First-principles data

Formula  Symmetry  Functional  Energy of mixing from MnRh2Al and MnRh2Si in the Fm-3m structure [meV/atom]
AlMn$_{2}$Rh$_{4}$Si  P4/mmm  SevenNet-0 (machine-learned potential)  3.204